Computed values

Within r²SCAN, interstitial H in amorphous Ga-Zn-O with an Ga/Zn atomic ratio of 2/1 (structure 5, 168 atoms per cell, EF = EC, μ = ½E(H2)) (remark: a learned potential made the glass; the activation energy is too high, to judge by measurements) is found to have a formation plus migration energy for long-range diffusion, from the lowest-energy site, charge state +1 of 0.69 eV.
Within HSE06, H_i in a-InGaZnO4 (quench rate 3 K/ps) (structure 7, 168 atoms per cell, EF = EC, μ = ½E(H2)) (remark: a learned potential made the glass; the activation energy is too high, to judge by measurements) is found to have a formation plus migration energy for long-range diffusion, from the lowest-energy site, charge state +1 of 0.39 eV.
O-site vacancy in amorphous quaternary In–Ga–Zn–O, In:Ga:Zn = 1:1:2 (mean over samples, EF = E_CBM, vs. ½O2) was studied in HISS (remark: a learned potential made the glass; not checked against measurements), where its formation plus migration energy for long-range diffusion, from the lowest-energy site, charge state +2 equals 4.85 eV.
Within HSE06, V_O in amorphous Ga-Zn-O (Ga:Zn = 5:1 at. ratio) (structure 4, 174 atoms per cell, EF = EC, μ = ½E(O2)) (remark: a learned potential made the glass; not checked against measurements) is found to have a formation plus migration energy for long-range diffusion, from the lowest-energy site, charge state +2 of 5.33 eV.
Within HSE06 (relaxed in HSE06), interstitial H in amorphous In-Zn oxide (In:Zn = 1:5) (150-atom sample no. 4, Fermi level at the conduction band minimum, against ½H2) (remark: a learned potential made the glass; the activation energy is too high, to judge by measurements) is found to have a formation plus migration energy for long-range diffusion, from the lowest-energy site, charge state +1 of 0.02 eV.
an O vacancy in amorphous In-Ga-Zn oxide (In:Ga:Zn = 2:3:1) (174-atom sample no. 8, Fermi level at the conduction band minimum, against ½O2) was studied in HISS (remark: a learned potential made the glass; not checked against measurements; the highest saddle's energy is only estimated; corrected for the glass's own relaxation), where its formation plus migration energy for long-range diffusion, from the lowest-energy site, charge state +2 equals 4.24 eV.
Within DD-PBE0, an O vacancy in amorphous In-Ga-Zn oxide (In:Ga:Zn = 5:1:6) (162-atom sample no. 1, Fermi level at the conduction band minimum, against ½O2) (remark: a learned potential made the glass; not checked against measurements; the highest saddle's energy is only estimated) is found to have a formation plus migration energy for long-range diffusion, from the lowest-energy site, charge state +2 of 3.19 eV.
O-site vacancy in amorphous quaternary In–Ga–Zn–O, In:Ga:Zn = 10:1:1 (structure 3, 177 atoms per cell, EF = EC, μ = ½E(O2)) was studied in HISS (remark: a learned potential made the glass; not checked against measurements; the highest saddle's energy is only estimated; corrected for the glass's own relaxation), where its formation plus migration energy for long-range diffusion, from the lowest-energy site, charge state +2 equals 3.16 eV.
V_O in amorphous In-Zn-O (In:Zn = 1:2 at. ratio) (structure 4, 156 atoms per cell, EF = EC, μ = ½E(O2)) was studied in DD-PBE0 (remark: a learned potential made the glass; not checked against measurements), where its formation plus migration energy for long-range diffusion, from the lowest-energy site, charge state +2 equals 3.10 eV.
Within HISS, an O vacancy in amorphous In-Ga-Zn oxide (In:Ga:Zn = 1:2:1) (171-atom sample no. 2, Fermi level at the conduction band minimum, against ½O2) (remark: a learned potential made the glass; not checked against measurements; corrected for the glass's own relaxation) is found to have a formation plus migration energy for long-range diffusion, from the lowest-energy site, charge state +2 of 4.45 eV.
Within HISS, O-site vacancy in amorphous quaternary In–Ga–Zn–O, In:Ga:Zn = 3:1:1 (structure 3, 168 atoms per cell, EF = EC, μ = ½E(O2)) (remark: a learned potential made the glass; not checked against measurements; the highest saddle's energy is only estimated) is found to have a formation plus migration energy for long-range diffusion, from the lowest-energy site, charge state +2 of 4.29 eV.
Within r²SCAN, interstitial H in amorphous In-Ga-Zn-O with an In:Ga:Zn atomic ratio of 1:3:2 (structure 3, 168 atoms per cell, EF = EC, μ = ½E(H2)) (remark: a learned potential made the glass; the activation energy is too high, to judge by measurements) is found to have a formation plus migration energy for long-range diffusion, from the lowest-energy site, charge state +1 of 0.53 eV.
interstitial H in amorphous In-Ga-Zn-O with an In:Ga:Zn atomic ratio of 4:1:1 (structure 5, 174 atoms per cell, EF = EC, μ = ½E(H2)) was studied in r²SCAN (remark: a learned potential made the glass; the activation energy is too high, to judge by measurements), where its formation plus migration energy for long-range diffusion, from the lowest-energy site, charge state +1 equals -0.19 eV.
Within DD-PBE0, an O vacancy in amorphous In-Ga oxide (In:Ga = 3:1) (180-atom sample no. 2, Fermi level at the conduction band minimum, against ½O2) (remark: a learned potential made the glass; not checked against measurements) is found to have a formation plus migration energy for long-range diffusion, from the lowest-energy site, charge state +2 of 3.67 eV.
interstitial H in amorphous In-Ga-Zn oxide (In:Ga:Zn = 2:1:3) (162-atom sample no. 2, Fermi level at the conduction band minimum, against ½H2) was studied in HSE06 (remark: a learned potential made the glass; the activation energy is too high, to judge by measurements), where its formation plus migration energy for long-range diffusion, from the lowest-energy site, charge state +1 equals -0.06 eV.
Within HISS, O-site vacancy in amorphous quaternary In–Ga–Zn–O, In:Ga:Zn = 4:2:3 (structure 6, 168 atoms per cell, EF = EC, μ = ½E(O2)) (remark: a learned potential made the glass; not checked against measurements; corrected for the glass's own relaxation) is found to have a formation plus migration energy for long-range diffusion, from the lowest-energy site, charge state +2 of 4.13 eV.